Calculated properties

When In2BSb3 (space group P-3m1) (+2% biaxial strain in the (11-20) plane) is calculated with r2SCAN (remark: doubtful), the energy relative to the unstrained cell is 4.602 meV/atom.